Simulation summary

When Sc on Hf's site next to Zr on Hf's site in monoclinic HfO2 (P21/c) (charge 0, spin 1/2, about C1 symmetry, nucleus: O with 2 Hf at 2.02 to 2.11 Å and 1 Sc at 2.06 Å, 2.77 Å from the atom with the most spin) is calculated with hybrid DFT (HSE06), the ¹⁷O HFC principal value A$_{ii}$ (lowest in magnitude) is -0.24 MHz, the oxygen-17 hyperfine interaction tensor eigenvalue with the middle absolute value is -0.41 MHz, the ¹⁷O principal hyperfine coupling constant (largest in magnitude) is -18.4 MHz and the core-polarisation term of the isotropic ¹⁷O HFCC is 4.94 MHz.

When a complex of a substitutional Ga impurity at the Al site and a substitutional Ge impurity at the Al site in corundum (aluminium oxide) (charge 0, spin 1/2, about C3 symmetry, nucleus: O with 3 Al at 1.83 to 1.96 Å and 1 Ge at 1.97 Å, 1.97 Å from the atom with the most spin, mean of 3 alike) is calculated with hybrid DFT (HSE06) (remark: this charge is never the stable one), the ¹⁷O HFC principal value A$_{ii}$ (lowest in magnitude) is -114 MHz, the oxygen-17 hyperfine interaction tensor eigenvalue with the middle absolute value is -114 MHz, the ¹⁷O principal hyperfine coupling constant (largest in magnitude) is -174 MHz and the core-polarisation term of the isotropic ¹⁷O HFCC is 14.5 MHz.